First-principles data

Crystal  System  Method  Remark  ²H NMR quadrupolar coupling parameter C_Q [MHz]  EFG asymmetry parameter η
amorphous In-Ga-Zn oxide (In:Ga:Zn = 10:1:1)  H atom (neighbours Ga at 1.62 Å (which has 4 O), In at 2.17 Å (5 O); nearest O at 2.62 and 2.71 Å) at an O vacancy holding two H (charge 0; as two H on metals; the missing O was bonded to 3 In and 1 Ga; nearest metals Ga at 1.8 Å, In at 2.3 Å, In at 2.4 Å, In at 2.5 Å and In at 3.6 Å)  LAK on r2SCAN geometries  such values missed their lab check, which had only other elements; a learned potential made the glass; includes a lasting rearrangement of the glass  0.073  0.08
amorphous Ga-Zn oxide (Ga:Zn = 5:1)  H atom (neighbours Zn at 1.67 Å (which has 3 O), Ga at 1.78 Å (4 O); nearest O at 2.37 and 2.56 Å) at an O vacancy holding one H (charge -1; as H on metal; the missing O was bonded to 2 Ga and 1 Zn; nearest metals Ga at 1.4 Å, Ga at 1.8 Å, Zn at 2.8 Å, Ga at 3.2 Å and Ga at 3.3 Å)  r²SCAN  such values missed their lab check, which had only other elements; a learned potential made the glass; metals trap two of the electrons; the sign means little, as η is near 1  0.041  0.98
amorphous gallium zinc oxide with an atomic Ga:Zn ratio of 1:5  H atom (neighbours Zn at 1.64 Å (which has 3 O), Zn at 1.70 Å (3 O); nearest O at 2.56 and 2.58 Å) at interstitial H (charge -1; as H on metal; nearest metals Zn at 1.6 Å, Zn at 1.7 Å, Zn at 2.4 Å, Zn at 2.4 Å and Zn at 3.0 Å)  HSE06 on r2SCAN geometries  such values missed their lab check, which had only other elements; a learned potential made the glass; usually not the lowest form at this charge  -0.050  0.77
amorphous indium gallium zinc oxide with an atomic ratio of In:Ga:Zn = 1:3:2  H atom (neighbours Ga at 1.69 Å (which has 4 O), Zn at 1.85 Å (4 O), Zn at 1.87 Å (5 O); nearest O at 2.23 and 2.33 Å) at an O vacancy with one H 3.9 Å away (charge -1; as H on metal; the missing O was bonded to 1 Ga and 3 Zn; the metals nearest to the vacant site are Ga at 1.6 Å, Zn at 1.6 Å, Ga at 2.0 Å, Ga at 3.2 Å and Ga at 3.3 Å)  r²SCAN  such values missed their lab check, which had only other elements; a learned potential made the glass; it may ionize in a larger cell; metals trap two of the electrons, and in HSE06 such forms are almost never as stable as charge +1  -0.039  0.57
amorphous indium gallium oxide with an atomic In:Ga ratio of 1:5  H atom (neighbours Ga at 1.71 Å (which has 4 O), Ga at 1.74 Å (4 O); nearest O at 2.27 and 2.34 Å) at an O vacancy with one H 2.9 Å away (charge -1; as H on metal; the missing O was bonded to 4 Ga; the metals nearest to the vacant site are Ga at 1.4 Å, Ga at 1.5 Å, Ga at 2.4 Å, Ga at 3.5 Å and Ga at 3.8 Å)  LAK on r2SCAN geometries  such values missed their lab check, which had only other elements; a learned potential made the glass; metals trap two of the electrons, and in HSE06 such forms are almost never as stable as charge +1  0.048  0.88
amorphous gallium zinc oxide with an atomic Ga:Zn ratio of 2:1  H atom (of a hydroxyl; nearest O at 1.015 and 1.61 Å; its O has Ga at 1.88 Å (which has 4 O), Ga at 1.88 Å (4 O)) at interstitial H (charge +1; as a hydroxyl; nearest metals Ga at 2.4 Å, Ga at 2.6 Å, Zn at 2.6 Å, Ga at 2.6 Å and Zn at 3.2 Å)  r²SCAN  such values missed their lab check, which had only other elements; a learned potential made the glass  0.162  0.12